ZrTiSe4, sheet, +1% biaxial strain in its plane by HSEsol -> conduction band minimum below the vacuum level 5.31 eV
MoS2, free-standing 2D crystal, uniaxial strain εxx = +3%, x ∥ shortest lattice vector by DFT (PBE) -> conduction band minimum below the vacuum level 4.48 eV
Bi2Sb4Se6Te3, free-standing 2D crystal, in-plane εxx = εyy = +2.4% by PBE+D3(BJ) -> conduction band minimum below the vacuum level 5.10 eV
Sn2GeMgO4, free-standing 2D crystal by DFT (r2SCAN) (remark: doubtful) -> conduction band minimum below the vacuum level 1.98 eV
Al2NCl, free-standing 2D crystal, in-plane εxx = εyy = +1.5% by DFT (PBEsol) -> conduction band minimum below the vacuum level 2.94 eV
HfZrSnSe6, free-standing 2D crystal, in-plane εxx = εyy = +4.5% by DFT (PBE) -> conduction band minimum below the vacuum level 5.41 eV
InSbSeTe2, free-standing 2D crystal, keeping the BiSbSeTe2 lattice by HSEsol (remark: doubtful) -> conduction band minimum below the vacuum level 4.92 eV
MoTe4Br, free-standing 2D crystal, uniaxially strained in-plane by -1%, normal to a shortest lattice vector by DFT (r2SCAN) -> conduction band minimum below the vacuum level 4.04 eV
Sb2SeTe2, free-standing 2D crystal, in-plane εxx = εyy = +1.5% by hybrid DFT (HSE06) (remark: doubtful) -> conduction band minimum below the vacuum level 4.24 eV
MnMgSSe, free-standing 2D crystal by DFT (r2SCAN) (remark: not the ground state; doubtful) -> conduction band minimum below the vacuum level 4.10 eV
GeSb2Se4, free-standing 2D crystal by DFT (PBE) (remark: doubtful) -> conduction band minimum below the vacuum level 4.82 eV
MoSTe, free-standing 2D crystal by DFT (PBE) (remark: doubtful) -> conduction band minimum below the vacuum level 4.82 eV
WMo2S6, free-standing 2D crystal by DFT (PBE) -> conduction band minimum below the vacuum level 4.25 eV
NaInI4, sheet by DFT (PBEsol) -> conduction band minimum below the vacuum level 4.78 eV
MoSeTe, free-standing 2D crystal by DFT (PBE) (remark: doubtful) -> conduction band minimum below the vacuum level 4.22 eV
CdHgBr4, sheet, +3.2% uniaxial strain in its plane, at right angles to a shortest lattice vector, other dimensions held by PBE+D3(BJ) -> conduction band minimum below the vacuum level 5.01 eV
WMoSe4, sheet, +2% biaxial strain in its plane by rSCAN -> conduction band minimum below the vacuum level 4.24 eV
ordered Mo0.75W0.25S2, free-standing 2D crystal, in-plane εxx = εyy = +3.2% by DFT (PBE) -> conduction band minimum below the vacuum level 4.67 eV
GeSe, free-standing 2D crystal, keeping the GeTe lattice by LAK -> conduction band minimum below the vacuum level 4.39 eV
InAlO3, free-standing 2D crystal by DFT (PBEsol) (remark: doubtful) -> conduction band minimum below the vacuum level 7.24 eV
ordered WTe1.5S0.5, free-standing 2D crystal, in-plane εxx = εyy = +1.5% by DFT (PBEsol) (remark: doubtful) -> conduction band minimum below the vacuum level 4.06 eV
HfSe2, sheet, +2.4% uniaxial strain in its plane, at right angles to a shortest lattice vector, other dimensions held by DFT (LDA) -> conduction band minimum below the vacuum level 5.23 eV
SnPtSSe3, free-standing 2D crystal by DFT (PBE) (remark: doubtful) -> conduction band minimum below the vacuum level 4.60 eV
SnPt2S2Te3Se, sheet, -2.4% uniaxial strain along a shortest lattice vector by DFT (PBEsol) (remark: doubtful) -> conduction band minimum below the vacuum level 4.21 eV
SnBiSbTe4, free-standing 2D crystal by DFT (PBE) -> conduction band minimum below the vacuum level 4.40 eV
ordered Ge0.5Sn0.5Cl2, free-standing 2D crystal by DFT (PBEsol) -> conduction band minimum below the vacuum level 4.65 eV
WSSe, free-standing 2D crystal, in-plane εxx = εyy = +2.4% by WC (remark: doubtful) -> conduction band minimum below the vacuum level 4.41 eV
InTe, free-standing 2D crystal, keeping the InSe lattice by DFT (PBEsol) -> conduction band minimum below the vacuum level 3.71 eV
MgP2SnS6, free-standing 2D crystal, in-plane εxx = εyy = +0.8% by HSE06@PBE -> conduction band minimum below the vacuum level 3.54 eV
BiInBr6, sheet, +4.8% biaxial strain in its plane by hybrid DFT (HSE06) -> conduction band minimum below the vacuum level 3.93 eV
BiSbTe3, free-standing 2D crystal by DFT (LDA) -> conduction band minimum below the vacuum level 4.58 eV
PbCl2, free-standing 2D crystal, uniaxial strain εxx = +1%, x ∥ shortest lattice vector by hybrid DFT (HSE06) -> conduction band minimum below the vacuum level 3.89 eV